First-principles data

1. La6N4SO (C2/m): MACE-MPA-0 (machine-learned potential) (remark: without LO-TO splitting) top optical phonon 349 cm-1
2. TaRhPt (P63/mmc, no. 194), using the TaRhCo cell parameters: r²SCAN (remark: without LO-TO splitting) top optical phonon 281 cm-1